DFT results

ScGaO3 (#8), -2.4% equibiaxial strain in (010), other strain components zero / r²SCAN / mean distance to the nearest neighbour: 1.917 Å / shortest distance from Ga to its first shell of neighbours: 1.852 Å / longest distance from Ga to its first shell of neighbours: 2.125 Å
CdHgS2 (#115), in the unit cell of CdHgSe2 / GGA-PBEsol / mean distance to the nearest neighbour: 2.644 Å / mean distance from the S site to its 4 nearest neighbours: 2.649 Å
PbAs2S4 (#62), +1.5% equibiaxial strain in (010), other strain components zero / GGA-PBE / mean distance to the nearest neighbour: 2.419 Å / shortest distance from S to its first shell of neighbours: 2.280 Å / longest distance from S to its first shell of neighbours: 2.519 Å
Ta2Cr3NbC6 (#47), +1.5% [010] uniaxial strain, lateral dimensions fixed / GGA-PBEsol / mean distance to the nearest neighbour: 2.158 Å / shortest distance from Nb to its first shell of neighbours: 2.169 Å / longest distance from Nb to its first shell of neighbours: 2.177 Å
Cd2ZnCl6, sheet / GGA-PBE / mean distance to the nearest neighbour: 2.562 Å / height between the outermost atoms: 2.956 Å / lattice constant a: 3.789 Å / lattice constant b: 19.74 Å / mean distance from the Cd site to its 6 nearest neighbours: 2.657 Å
Ta3Ge (#223), in the unit cell of Ta3Sn / GGA-PBEsol / mean distance to the nearest neighbour: 2.708 Å / mean distance from the Ge site to its 12 nearest neighbours: 2.941 Å
BaPb3S2Se2 (#166), in the unit cell of SrPb3S2Se2 / GGA-PBEsol / mean distance to the nearest neighbour: 2.990 Å / mean distance from the Ba site to its 6 nearest neighbours: 3.156 Å
Li2TaNbO6 (#25), under +2.4% shear between [010] and [001] / GGA-PBE / mean distance to the nearest neighbour: 1.937 Å / shortest distance from Nb to its first shell of neighbours: 1.789 Å / longest distance from Nb to its first shell of neighbours: 2.008 Å